Simulation summary

- lithium niobium oxide LiNbO₂ (P6₃/mmc, #194), Co_{Nb}, 25% Co-doped: AM05 (remark: doubtful: the moment doesn't fit the electron count, so bands are partly filled on this k-mesh) net spin magnetisation per cell 3.728 μB, largest local magnetic moment (spin contribution) 2.752 μB
- NiIrCu₁₂ intermetallic (P1̄, #2): MACE-MPA-0 (machine-learned potential) E_form 0.03 eV/atom
- Sr2PdAg (Fm-3m), (110) surface, 5.3 Å film: PBEsol surface energy γ 0.52 J/m^2
- Ag3Cu2 (R-3m): LDA density of states N(E) averaged over approximately EF ± 0.4 eV 0.283 states/eV per atom
- Pd5Si (Cmcm), Sb substituting for Si, 1 in 6: r2SCAN lattice constant a 2.925 Å, lattice constant b 15.84 Å, c 7.705 Å, average distance from the dopant site to its 8 nearest neighbors 2.620 Å, relative variation of the volume per atom 1.903 %
- zirconium lead antimonide Zr₅Pb₃Sb (P6₃/mcm, #193), V_{Zr}× (7-fold site), 36-atom cell, chemical potentials of the pure elements: r²SCAN+rVV10 energy of formation 1.96 eV
- GaAl4N5 (Immm): r2SCAN calculated bandgap 3.81 eV
- Sc₂Sb₂SeS₅ (Pm, #6): PET-OMat-S+D3(BJ) (machine-learned potential) volume 23.0 Å³/atom
- Hf2ZrNi (P4/mmm): PBEsol lowest optical-branch frequency at the BZ center (negative for an imaginary mode) 81.44 cm⁻¹
- Ag4Cu3 (I4mm), (100) surface, 5.6 Å film: PBEsol (remark: doubtful: the cells may differ in a second way, such as a distortion that only some of them made, so their differences needn't come from the stated change) density of states N(E) averaged over approximately EF ± 0.2 eV 0.308 states/eV per atom
- Y2CuO4 (Cmce), Lu substituting for Y, 1 in 8: PBEsol density of states N(E) averaged over approximately EF ± 0.4 eV 0.152 states/eV per atom
- TaNb₃Mn₂Ru₆ intermetallic (I4mm, #107): AM05 (remark: doubtful: it includes the strain energy of another functional's geometry) ΔE_mix vs. P4/mmm Ta₂MnRu₃ and P4/mmm Nb₂MnRu₃ -0.019 meV/atom
- Sr₂Sn intermetallic, slab model of the (001) surface, ≈10-Å-thick layer: PBEsol lattice constant a 5.353 Å, lattice constant b 8.197 Å, average nearest-neighbour interatomic distance 3.298 Å, thickness t measured between outermost atomic centres 8.288 Å
- PtPdSi2 (Pmc21), (010) surface, 18.0 Å film: LDA (remark: doubtful: it includes the strain energy of another functional's geometry) surface energy γ 2.50 J/m^2
- Ag2GaBS4 (I-4), (100) surface, 13.7 Å film: r²SCAN+rVV10 electron affinity 4.44 eV
- copper chromium tin selenide CuCrSnSe₄ (Imma, #74): GAM E_form -0.23 eV/atom